Within r²SCAN on HSE06 geometries, a complex of a N atom occupying an O lattice site and an O monovacancy in hexagonal lanthanum oxide (P-3m1) (net charge 0, spin state S = 1/2, lattice sites: O (6 × La, d_avg = 2.73 Å) and O (4 × La, d_avg = 2.39 Å), symmetry ~Cs) is found to have a total net spin on lanthanum atoms of 0.75 electrons, a total net spin on nitrogen atoms of 0.03 electrons and a total net spin on oxygen atoms of 0.22 electrons.